formula; space group; method; remark; lowest optical phonon at the zone centre (negative if imaginary) [cm⁻¹]
trigonal Hg5MgSeTe5; P3m1, no. 156; PET-OMat-S (machine-learned potential); -; 15.73
tetragonal Sb5Se2; I4/mmm, no. 139; r²SCAN+D3(BJ); -; -88.01
hexagonal Zn4TaSc; P6_3mc, no. 186; PBEsol; -; 49.65
monoclinic MoPt2TeSe5; Cm, no. 8; r2SCAN; doubtful: it relaxed to a cell whose proportions differ from the given one's by over 8%; 75.39
cubic In2Ge; Fm-3m, no. 225; PBEsol; -; 101.6
tetragonal Zn4FeHf5; P4/mmm, no. 123; PBEsol; -; 39.54
Mg4Pt2PdZn; R-3m; PBEsol; -; 65.31
ludlamite (H8Fe3P2O12); -; HSE06; -; 76.45